Simulation summary

Q: What does DD-PBE0 on HSE06 geometries give for C on Si's site next to O on C's site in 4H-SiC in P63mc (4H polytype, charge +1, spin 1/2, on the hexagonal site of C and the quasi-cubic site of Si, about Cs symmetry)?
A: The net spin magnetization summed over all C sites is 0.72 electrons, the net spin magnetization summed over all O sites is 0.02 electrons and the net spin magnetization summed over all Si sites is 0.26 electrons.